Simulation summary

We ran RPBE + defect scattering theory on copper on the aluminum site in NiAl [Pm-3m] (remark: not checked against measurements) and found that its residual resistivity in the dilute limit is 1.46 μΩ cm per at.%.